Simulation summary

With rev-vdW-DF2, we obtain for a 5-layer stack of WS2 in AbA BaB CbC BcB CbC stacking (stacking order: bottom → top, anions: uppercase) (remark: not checked against measurements) a separation of the closest atomic planes of layers 1 and 2 (numbered bottom to top) of 3.056 angstrom, a separation of the closest atomic planes of layers 2 and 3 (numbered bottom to top) of 3.050 angstrom, a separation of the closest atomic planes of layers 3 and 4 (numbered bottom to top) of 3.055 angstrom and a separation of the closest atomic planes of layers 4 and 5 (numbered bottom to top) of 3.056 angstrom.

With rev-vdW-DF2, we obtain for a 5-layer stack of WSe2 in AbA BcB CaC BcB CaC stacking (stacking order: bottom → top, anions: uppercase) (remark: not checked against measurements) a separation of the closest atomic planes of layers 1 and 2 (numbered bottom to top) of 3.184 angstrom, a separation of the closest atomic planes of layers 2 and 3 (numbered bottom to top) of 3.184 angstrom, a separation of the closest atomic planes of layers 3 and 4 (numbered bottom to top) of 3.186 angstrom and a separation of the closest atomic planes of layers 4 and 5 (numbered bottom to top) of 3.186 angstrom.

With r²SCAN+rVV10, we obtain for a 5-layer stack of MoS2 in AbA BcB CbC BcB AbA stacking (stacking order: bottom → top, anions: uppercase) a separation of the closest atomic planes of layers 1 and 2 (numbered bottom to top) of 3.097 angstrom, a separation of the closest atomic planes of layers 2 and 3 (numbered bottom to top) of 3.110 angstrom, a separation of the closest atomic planes of layers 3 and 4 (numbered bottom to top) of 3.110 angstrom and a separation of the closest atomic planes of layers 4 and 5 (numbered bottom to top) of 3.097 angstrom.

With LDA, we obtain for a 4-layer stack of MoSe2 in AbA CaC AcA CbC stacking (sites lettered from the bottom, anions in capitals) (remark: not checked against measurements) a separation of the closest atomic planes of layers 1 and 2 (numbered bottom to top) of 3.044 angstrom, a separation of the closest atomic planes of layers 2 and 3 (numbered bottom to top) of 3.052 angstrom and a separation of the closest atomic planes of layers 3 and 4 (numbered bottom to top) of 3.044 angstrom.

With LDA, we obtain for a stack of MoSe2, MoSe2 and WSe2 (bottom to top) in AbA BaB AcA stacking (sites lettered from the bottom, anions in capitals, strained to a common lattice) (remark: not checked against measurements) a separation of the closest atomic planes of layers 1 and 2 (numbered bottom to top) of 3.049 angstrom and a separation of the closest atomic planes of layers 2 and 3 (numbered bottom to top) of 3.071 angstrom.

Calculations on a 4-layer stack of H-MoTe2 in AbA BaB AbA BaB stacking (sites lettered from the bottom, anions in capitals) with LDA (remark: not checked against measurements) yield a separation of the closest atomic planes of layers 1 and 2 (numbered bottom to top) of 3.285 angstrom, a separation of the closest atomic planes of layers 2 and 3 (numbered bottom to top) of 3.297 angstrom and a separation of the closest atomic planes of layers 3 and 4 (numbered bottom to top) of 3.285 angstrom.

Calculations on a 5-layer stack of BN in Ab Bc Ca Ac Ba stacking (stacking order: bottom → top, anions: uppercase) with r²SCAN+rVV10 yield a separation of the closest atomic planes of layers 1 and 2 (numbered bottom to top) of 3.277 angstrom, a separation of the closest atomic planes of layers 2 and 3 (numbered bottom to top) of 3.265 angstrom, a separation of the closest atomic planes of layers 3 and 4 (numbered bottom to top) of 3.276 angstrom and a separation of the closest atomic planes of layers 4 and 5 (numbered bottom to top) of 3.278 angstrom.

With optB86b-vdW, we obtain for a 3-layer stack of WSi2N4 in AbBcBbA BcCaCcB CbBaBbC stacking (stacking order: bottom → top, anions: uppercase) (remark: not checked against measurements) a separation of the closest atomic planes of layers 1 and 2 (numbered bottom to top) of 2.990 angstrom and a separation of the closest atomic planes of layers 2 and 3 (numbered bottom to top) of 2.886 angstrom.